Calculated properties

crystal; space group; method; remark; mixing energy relative to Cs2PbGeI6 and Cs2PbGeBr6 in the Fm-3m structure [meV/atom]
tetragonal Cs2PbGeI2Br4; I4/mmm; DFT-PBEsol; doubtful: the cell and its end members may not have kept one structure; 6.182
tetragonal Cs2PbGeIBr5; I4mm; DFT-PBEsol; doubtful: the cell and its end members may not have kept one structure; 4.255